DFT results

1. TiAlN2 [I41/amd], one S atom captured by the Ti monovacancy, S with 2 NN N, one host atom moved: Al_Al → Al_Ti: r²SCAN Bader charge of S -0.17 e, Bader volume of S 13.5 Å³